First-principles data

[SCAN+rVV10] ZnIn2S2TeSe [P1]: CBM effective mass = 0.16 mₑ